With TASK, we obtain for a V_As–2H complex near the Al2O3/cation-terminated In0.5Ga0.5As(001) interface (2.0 Å into the In0.5Ga0.5As from interface 1, the upper cation-terminated (001) face of In0.5Ga0.5As against Al2O3) (remark: one site in one model; a metastable level in HSE06; the passivant doesn't stay bonded at the defect; includes a wider rearrangement of the stack; its depth differs with its charge; the same calculation in HSE06 missed its lab check) an ε(+3/+2) − E_VBM, In0.5Ga0.5As of 0.24 eV.